Computed values

crystal, symmetry, functional, remark, energy of mixing from MgZnO2 and CdZnO2 in the R3m structure [meV/atom]
Mg2CdZn3O6, Cm, HSEsol, doubtful: it includes the strain energy of another functional's geometry, -7.771